DFT results

Task: estimate the r2SCAN + Boltzmann transport with a constant relaxation time result for LuB4 [P4/mbm] (r2SCAN structure) (remark: this method missed its lab check on Hall coefficients for a constant mean free path; so anisotropic that a polycrystal's value can lie far from the mean).
Answer: ordinary Hall coefficient R0 at 295 K in a weak field parallel to a (negative for electron-like carriers) -3.46 ×10⁻¹⁰ m³/C, ordinary part of the weak-field Hall coefficient at 295 K for H//c (RH < 0 if electron-like) -13.8 ×10⁻¹⁰ m³/C and ordinary RH at 295 K (low-field limit, directional average, negative if electron-like) -6.91 ×10⁻¹⁰ m³/C

Task: estimate the r2SCAN + SOC + Boltzmann transport with a constant mean free path result for TaBe12 [I4/mmm] (r2SCAN structure) (remark: the same calculation in r2SCAN missed its lab check).
Answer: ordinary Hall coefficient R0 at 295 K in a weak field parallel to a (negative for electron-like carriers) 1.72 ×10⁻¹⁰ m³/C, ordinary part of the weak-field Hall coefficient at 295 K for H//c (RH < 0 if electron-like) 2.14 ×10⁻¹⁰ m³/C and ordinary RH at 295 K (low-field limit, directional average, negative if electron-like) 1.86 ×10⁻¹⁰ m³/C